Relaxed structures from a DFT study of As on Ga's site at the As core of the Lomer edge dislocation in GaAs (F-43m)

They can include metastable forms and reference structures, such as a clean host or a free molecule. Learned potentials proposed many of the starting structures, and made any amorphous part.

The defect in the dipole's cell (As281Ga279), relaxed in r2SCAN:
560
Lattice="19.9079 -20.1493 -2.0116 19.9108 20.1493 1.9971 0 0 16.0337" pbc="T T T"
Ga 19.987 -17.984 -0.009
As 22.076 -16.551 -0.007
As 18.185 -16.409 0.027
Ga 24.435 -12.282 -0.008
Ga 20.456 -12.226 -0.002
Ga 16.549 -12.138 -0.005
Ga 12.633 -11.977 -0.006
As 26.511 -10.888 -0.009
As 22.465 -10.798 -0.007
As 10.616 -10.675 -0.005
As 14.639 -10.677 -0.005
As 18.534 -10.748 -0.006
Ga 8.626 -6.675 -0.003
Ga 12.591 -6.674 -0.005
Ga 16.49 -6.564 -0.006
Ga 20.358 -6.476 -0.008
Ga 24.363 -6.474 -0.009
Ga 28.44 -6.405 -0.011
Ga 32.555 -6.387 -0.012
As 10.608 -5.362 -0.004
As 6.72 -5.224 -0.003
As 14.497 -5.224 -0.005
As 18.346 -5.037 -0.007
As 22.307 -5.029 -0.008
As 26.337 -4.985 -0.01
As 34.664 -4.976 -0.012
As 30.474 -4.886 -0.011
Ga 9.398 -1.24 -0.004
Ga 11.831 -1.24 -0.004
Ga 5.56 -0.822 -0.001
Ga 15.673 -0.822 -0.007
As 33.229 -0.828 -0.012
Ga 1.559 -0.727 0
Ga 19.685 -0.743 -0.008
Ga 23.719 -0.706 -0.009
Ga 27.797 -0.652 -0.01
Ga 37.305 -0.586 -0.014
As 19.55 -19.394 1.988
Ga 22.271 -15.133 2
Ga 18.341 -15.038 2.031
As 24.356 -13.733 1.997
As 20.366 -13.632 2.013
As 16.485 -13.509 2.003
Ga 18.527 -9.357 1.999
Ga 22.453 -9.36 1.999
Ga 26.491 -9.404 1.996
Ga 10.612 -9.333 1.999
Ga 14.622 -9.331 1.999
As 8.602 -8.018 2
As 12.619 -8.016 1.999
As 16.573 -7.931 1.999
As 20.466 -7.897 1.998
As 24.461 -7.928 1.997
As 28.496 -7.892 1.998
Ga 10.607 -4.03 2
Ga 6.836 -3.863 2.001
Ga 14.379 -3.864 1.999
Ga 18.15 -3.625 1.997
Ga 22.113 -3.599 1.996
Ga 26.183 -3.537 1.998
Ga 34.791 -3.514 1.985
Ga 30.389 -3.436 2.023
As 8.783 -2.512 2
As 12.433 -2.514 2.001
As 5.111 -2.214 2.001
As 16.102 -2.213 1.998
As 20.038 -2.148 1.997
As 24.04 -2.122 1.997
As 32.639 -2.135 2.041
As 36.948 -2.08 1.962
As 28.173 -2.041 2.004
Ga 8.191 1.909 2.002
Ga 13.05 1.91 1.999
Ga 4.075 2.104 2.005
Ga 17.182 2.097 1.997
Ga 21.197 2.144 1.996
Ga 25.14 2.199 1.996
Ga 36.09 2.325 1.976
Ga 28.825 2.649 1.977
Ga 32.338 2.622 2.008
As 10.622 3.106 2.001
As 6.256 3.472 2.003
As 14.995 3.465 1.999
As 19.102 3.582 1.997
As 23.078 3.632 1.996
As 26.799 3.91 1.987
As 34.326 3.938 2
As 30.585 4.22 1.967
Ga 8.602 7.715 2.002
Ga 12.635 7.715 2
Ga 16.712 7.864 1.998
Ga 20.704 7.899 1.996
Ga 24.601 8.002 1.994
Ga 28.52 8.158 1.99
As 10.616 9.238 2.001
As 14.63 9.263 1.999
As 18.688 9.337 1.998
As 22.613 9.393 1.995
As 26.51 9.46 1.993
Ga 24.638 13.585 1.995
Ga 16.754 13.688 1.999
Ga 20.762 13.68 1.997
As 18.808 15.131 1.997
As 22.778 15.112 1.996
As 35.445 0.86 3.944
Ga 19.946 -18 3.997
As 22.042 -16.562 3.999
As 18.077 -16.5 3.998
Ga 24.432 -12.283 4.003
Ga 20.454 -12.226 4.015
Ga 16.544 -12.133 4.004
Ga 12.626 -11.979 4.003
As 26.51 -10.889 4.001
As 22.464 -10.797 4.007
As 10.612 -10.675 4.003
As 14.632 -10.676 4.003
As 18.532 -10.747 4.005
Ga 8.626 -6.676 4.005
Ga 12.59 -6.674 4.003
Ga 16.49 -6.563 4.003
Ga 20.359 -6.474 4.001
Ga 24.366 -6.471 4.001
Ga 28.44 -6.411 4.013
Ga 32.566 -6.39 3.998
As 10.608 -5.362 4.004
As 6.721 -5.225 4.005
As 14.496 -5.224 4.004
As 18.347 -5.036 4.001
As 22.309 -5.028 4.001
As 26.343 -4.985 4.003
As 34.671 -4.97 3.994
As 30.483 -4.902 4.022
Ga 9.393 -1.239 4.004
Ga 11.828 -1.238 4.004
Ga 5.547 -0.823 4.006
Ga 15.673 -0.821 4.002
Ga 1.532 -0.737 4.003
Ga 19.686 -0.743 4.001
Ga 23.721 -0.702 4.001
Ga 37.306 -0.687 3.983
Ga 27.808 -0.625 4.008
Ga 33.231 -0.617 3.979
As 7.746 0.529 4.005
As 13.478 0.529 4.003
As 3.675 0.698 4.005
As 17.551 0.694 4.001
As 21.583 0.743 4.001
As 25.619 0.811 4.003
As 29.287 1.33 3.998
As 31.775 1.336 4.016
Ga 10.62 4.631 4.005
Ga 6.409 4.912 4.008
Ga 14.834 4.908 4.003
Ga 18.887 5.006 4.001
Ga 22.855 5.05 4
Ga 26.692 5.29 3.99
Ga 34.378 5.315 3.995
Ga 30.549 5.542 3.973
As 8.587 6.213 4.006
As 12.654 6.211 4.004
As 16.797 6.41 4.002
As 20.817 6.474 4.001
As 24.676 6.62 3.995
As 28.538 6.81 3.986
As 32.537 6.837 3.995
Ga 10.609 10.739 4.006
Ga 14.638 10.754 4.003
Ga 18.684 10.785 4.001
Ga 22.609 10.789 3.999
Ga 26.515 10.809 3.997
As 16.67 12.223 4.001
As 24.563 12.212 3.998
As 12.62 12.267 4.004
As 20.666 12.252 4
Ga 22.966 16.527 4.001
Ga 18.973 16.58 3.992
As 21.078 18.008 3.995
As 19.55 -19.399 6.005
Ga 18.292 -15.093 6.005
Ga 22.254 -15.141 6.004
As 20.33 -13.665 6.004
As 24.344 -13.74 6.002
As 16.479 -13.512 6.006
Ga 18.525 -9.353 6.006
Ga 22.458 -9.352 6.005
Ga 26.492 -9.405 6.008
Ga 10.609 -9.333 6.008
Ga 14.619 -9.331 6.007
As 8.601 -8.019 6.009
As 12.616 -8.016 6.007
As 16.57 -7.93 6.007
As 20.466 -7.895 6.005
As 24.465 -7.924 6.005
As 28.499 -7.895 6.013
Ga 10.61 -4.03 6.009
Ga 6.84 -3.864 6.009
Ga 14.381 -3.863 6.008
Ga 18.154 -3.624 6.005
Ga 22.123 -3.597 6.004
Ga 26.211 -3.525 6.003
Ga 34.832 -3.518 6.001
Ga 30.513 -3.372 6
As 8.786 -2.513 6.008
As 12.434 -2.513 6.009
As 5.115 -2.215 6.01
As 16.105 -2.213 6.006
As 20.043 -2.148 6.005
As 24.053 -2.12 6.005
As 36.985 -2.108 5.993
As 28.216 -2.031 6.005
As 32.827 -2.029 5.989
Ga 8.179 1.908 6.01
Ga 13.047 1.909 6.007
Ga 4.05 2.099 6.011
Ga 17.178 2.097 6.005
Ga 21.19 2.144 6.005
Ga 25.128 2.203 6.006
Ga 35.923 2.205 5.981
Ga 28.796 2.674 6.001
Ga 32.271 2.685 6.014
As 10.616 3.104 6.009
As 6.239 3.467 6.01
As 14.992 3.466 6.007
As 19.097 3.583 6.006
As 23.068 3.634 6.005
As 26.773 3.925 6.001
As 34.289 3.939 5.999
As 30.529 4.27 5.999
Ga 8.6 7.715 6.011
Ga 12.635 7.715 6.009
Ga 16.711 7.865 6.006
Ga 20.703 7.899 6.004
Ga 24.6 8 6
Ga 28.52 8.152 5.992
As 10.616 9.238 6.01
As 14.63 9.264 6.007
As 18.688 9.338 6.005
As 22.613 9.392 6.002
As 26.511 9.457 5.998
Ga 24.64 13.581 6.004
Ga 16.756 13.69 6.001
Ga 20.762 13.682 6.001
As 18.81 15.137 5.997
As 22.781 15.11 6.004
Ga 19.946 -18 8.013
As 22.042 -16.563 8.009
As 18.077 -16.5 8.011
Ga 24.429 -12.287 8.004
Ga 20.453 -12.227 7.995
Ga 16.543 -12.133 8.009
Ga 12.626 -11.979 8.012
As 26.507 -10.896 8.005
As 22.462 -10.799 8.001
As 10.612 -10.675 8.013
As 14.632 -10.677 8.01
As 18.532 -10.748 8.007
Ga 8.628 -6.677 8.014
Ga 12.592 -6.674 8.012
Ga 16.491 -6.562 8.011
Ga 20.362 -6.473 8.009
Ga 24.374 -6.467 8.008
Ga 28.461 -6.386 8.006
Ga 32.581 -6.381 8.005
As 10.609 -5.362 8.013
As 6.723 -5.225 8.014
As 14.497 -5.223 8.012
As 18.349 -5.036 8.009
As 22.314 -5.027 8.009
As 26.353 -4.977 8.007
As 34.691 -4.975 8.005
As 30.521 -4.86 8.006
Ga 9.393 -1.239 8.013
Ga 11.828 -1.238 8.013
Ga 5.546 -0.823 8.015
Ga 15.673 -0.822 8.01
Ga 1.534 -0.74 8.016
Ga 19.687 -0.743 8.01
Ga 23.723 -0.701 8.008
Ga 37.319 -0.694 8.003
Ga 27.815 -0.624 8.007
Ga 33.245 -0.623 8.005
As 7.745 0.528 8.014
As 13.477 0.529 8.011
As 3.672 0.696 8.016
As 17.551 0.694 8.009
As 21.583 0.743 8.009
As 25.62 0.813 8.009
As 35.431 0.829 8.002
As 29.285 1.337 8.006
As 31.773 1.334 8.005
Ga 10.617 4.63 8.013
Ga 6.401 4.908 8.014
Ga 14.832 4.908 8.011
Ga 18.884 5.007 8.01
Ga 22.85 5.052 8.009
Ga 26.681 5.3 8.007
Ga 34.378 5.31 8.004
Ga 30.529 5.573 8.005
As 8.581 6.209 8.013
As 12.652 6.211 8.012
As 16.795 6.411 8.011
As 20.813 6.477 8.01
As 24.667 6.626 8.008
As 28.518 6.83 8.006
As 32.536 6.835 8.005
Ga 10.614 10.74 8.015
Ga 14.643 10.754 8.012
Ga 18.685 10.786 8.009
Ga 22.61 10.788 8.007
Ga 26.519 10.801 8.007
As 16.673 12.226 8.008
As 24.567 12.207 8.007
As 12.626 12.268 8.015
As 20.668 12.253 8.006
Ga 22.976 16.525 8.008
Ga 19.005 16.561 8.008
As 21.089 18.005 8.006
As 19.55 -19.394 10.022
Ga 22.27 -15.134 10.008
Ga 18.34 -15.039 9.978
As 24.355 -13.735 10.009
As 20.365 -13.633 9.996
As 16.484 -13.509 10.01
Ga 18.527 -9.357 10.012
Ga 22.454 -9.36 10.007
Ga 26.491 -9.407 10.004
Ga 10.612 -9.333 10.018
Ga 14.623 -9.332 10.015
As 8.603 -8.018 10.018
As 12.619 -8.016 10.016
As 16.574 -7.931 10.014
As 20.467 -7.897 10.012
As 24.462 -7.929 10.008
As 28.498 -7.896 9.999
Ga 10.61 -4.03 10.017
Ga 6.839 -3.864 10.018
Ga 14.381 -3.863 10.016
Ga 18.154 -3.624 10.014
Ga 22.123 -3.597 10.012
Ga 26.211 -3.525 10.011
Ga 34.832 -3.518 10.009
Ga 30.513 -3.372 10.012
As 8.786 -2.513 10.017
As 12.434 -2.513 10.017
As 5.115 -2.214 10.02
As 16.105 -2.213 10.014
As 20.043 -2.148 10.014
As 24.052 -2.12 10.012
As 36.985 -2.108 10.012
As 28.216 -2.031 10.009
As 32.827 -2.029 10.021
Ga 8.179 1.908 10.019
Ga 13.047 1.909 10.015
Ga 4.05 2.098 10.021
Ga 17.178 2.097 10.014
Ga 21.19 2.145 10.013
Ga 25.127 2.203 10.011
Ga 35.923 2.206 10.023
Ga 28.796 2.674 10.012
Ga 32.27 2.685 9.995
As 10.616 3.104 10.017
As 6.239 3.467 10.018
As 14.992 3.466 10.015
As 19.097 3.583 10.014
As 23.067 3.635 10.013
As 26.773 3.925 10.012
As 34.289 3.939 10.009
As 30.529 4.27 10.012
Ga 8.601 7.712 10.016
Ga 12.636 7.715 10.016
Ga 16.712 7.865 10.015
Ga 20.702 7.901 10.014
Ga 24.599 8.002 10.015
Ga 28.519 8.152 10.021
As 10.617 9.236 10.017
As 14.632 9.264 10.016
As 18.687 9.341 10.015
As 22.612 9.394 10.014
As 26.511 9.457 10.017
Ga 24.642 13.581 10.011
Ga 16.764 13.683 10.016
Ga 20.769 13.676 10.014
As 18.82 15.128 10.014
As 22.784 15.11 10.012
Ga 19.987 -17.985 12.018
As 22.076 -16.552 12.014
As 18.185 -16.41 11.983
Ga 24.435 -12.283 12.013
Ga 20.456 -12.227 12.012
Ga 16.549 -12.138 12.018
Ga 12.633 -11.977 12.021
As 26.512 -10.888 12.012
As 22.465 -10.798 12.013
As 10.616 -10.675 12.022
As 14.639 -10.677 12.018
As 18.534 -10.748 12.017
Ga 8.627 -6.675 12.022
Ga 12.592 -6.674 12.02
Ga 16.491 -6.564 12.019
Ga 20.359 -6.476 12.016
Ga 24.365 -6.474 12.012
Ga 28.44 -6.412 11.998
Ga 32.566 -6.39 12.012
As 10.609 -5.362 12.021
As 6.721 -5.225 12.022
As 14.498 -5.224 12.02
As 18.348 -5.037 12.018
As 22.309 -5.029 12.016
As 26.342 -4.987 12.01
As 34.671 -4.97 12.015
As 30.483 -4.902 11.99
Ga 9.393 -1.239 12.021
Ga 11.828 -1.238 12.021
Ga 5.547 -0.823 12.025
Ga 15.673 -0.822 12.018
Ga 1.532 -0.737 12.029
Ga 19.686 -0.743 12.017
Ga 23.721 -0.702 12.015
Ga 37.306 -0.688 12.023
Ga 27.807 -0.626 12.005
Ga 33.231 -0.616 12.03
As 7.746 0.529 12.024
As 13.478 0.529 12.019
As 3.675 0.698 12.027
As 17.551 0.694 12.017
As 21.583 0.743 12.016
As 25.619 0.811 12.015
As 29.287 1.33 12.015
As 31.775 1.336 11.994
Ga 10.621 4.63 12.02
Ga 6.409 4.911 12.021
Ga 14.834 4.908 12.02
Ga 18.888 5.007 12.019
Ga 22.855 5.051 12.018
Ga 26.691 5.291 12.023
Ga 34.378 5.315 12.013
Ga 30.549 5.542 12.038
As 8.587 6.211 12.021
As 12.655 6.211 12.02
As 16.798 6.411 12.02
As 20.817 6.475 12.018
As 24.675 6.62 12.02
As 28.537 6.81 12.027
As 32.536 6.837 12.014
Ga 10.614 10.739 12.019
Ga 14.642 10.754 12.02
Ga 18.685 10.786 12.021
Ga 22.608 10.791 12.019
Ga 26.515 10.809 12.018
As 16.673 12.226 12.023
As 24.564 12.212 12.017
As 12.626 12.268 12.018
As 20.667 12.255 12.021
Ga 22.976 16.525 12.018
Ga 19.005 16.561 12.021
As 21.089 18.005 12.02
As 35.445 0.861 12.061
As 19.594 -19.38 14.022
Ga 22.277 -15.131 14.021
Ga 18.341 -15.043 14.022
As 24.361 -13.731 14.02
As 20.367 -13.635 14.021
As 16.486 -13.513 14.023
Ga 18.527 -9.358 14.022
Ga 22.454 -9.36 14.02
Ga 26.492 -9.404 14.017
Ga 10.613 -9.331 14.025
Ga 14.624 -9.333 14.023
As 8.603 -8.017 14.026
As 12.621 -8.016 14.024
As 16.574 -7.932 14.023
As 20.467 -7.897 14.021
As 24.461 -7.929 14.018
As 28.497 -7.892 14.015
Ga 10.608 -4.029 14.025
Ga 6.836 -3.863 14.026
Ga 14.38 -3.864 14.024
Ga 18.15 -3.625 14.022
Ga 22.113 -3.6 14.02
Ga 26.182 -3.538 14.015
Ga 34.791 -3.514 14.024
Ga 30.389 -3.436 13.989
As 8.784 -2.512 14.025
As 12.433 -2.514 14.025
As 5.111 -2.214 14.029
As 16.103 -2.213 14.023
As 20.038 -2.149 14.022
As 24.039 -2.123 14.019
As 32.64 -2.134 13.968
As 36.948 -2.08 14.044
As 28.173 -2.041 14.009
Ga 8.191 1.909 14.026
Ga 13.051 1.909 14.024
Ga 4.075 2.104 14.028
Ga 17.182 2.097 14.022
Ga 21.197 2.144 14.021
Ga 25.14 2.2 14.021
Ga 36.09 2.325 14.028
Ga 28.825 2.649 14.035
Ga 32.339 2.623 14
As 10.622 3.106 14.025
As 6.256 3.471 14.026
As 14.996 3.465 14.024
As 19.102 3.582 14.022
As 23.078 3.632 14.022
As 26.799 3.91 14.027
As 34.326 3.938 14.008
As 30.585 4.22 14.044
Ga 8.602 7.715 14.024
Ga 12.636 7.715 14.024
Ga 16.712 7.865 14.024
Ga 20.704 7.899 14.023
Ga 24.601 8.002 14.022
Ga 28.519 8.158 14.023
As 10.617 9.238 14.024
As 14.631 9.264 14.024
As 18.689 9.338 14.024
As 22.613 9.393 14.022
As 26.51 9.46 14.021
Ga 24.639 13.584 14.021
Ga 16.755 13.69 14.03
Ga 20.762 13.683 14.027
As 18.81 15.137 14.031
As 22.78 15.112 14.022
As 7.756 0.531 16.031
As 13.479 0.528 16.028
As 3.697 0.704 16.033
As 17.552 0.694 16.026
As 21.583 0.742 16.025
As 25.62 0.805 16.025
As 35.595 1.085 16.019
As 31.833 1.233 16.021
As 29.311 1.269 16.023
Ga 10.622 4.631 16.029
Ga 6.413 4.912 16.031
Ga 14.835 4.908 16.028
Ga 18.889 5.006 16.027
Ga 22.858 5.049 16.026
Ga 26.692 5.293 16.024
Ga 34.382 5.304 16.021
Ga 30.551 5.56 16.022
As 8.589 6.213 16.03
As 12.656 6.211 16.029
As 16.799 6.41 16.028
As 20.819 6.474 16.026
As 24.676 6.621 16.024
As 28.535 6.815 16.023
As 32.547 6.838 16.021
Ga 10.609 10.739 16.029
Ga 14.639 10.754 16.029
Ga 18.684 10.785 16.028
Ga 22.609 10.79 16.025
Ga 26.516 10.81 16.024
As 16.67 12.224 16.03
As 24.563 12.213 16.025
As 12.62 12.267 16.029
As 20.666 12.252 16.027
Ga 22.966 16.528 16.026
Ga 18.973 16.58 16.037
As 21.078 18.009 16.032
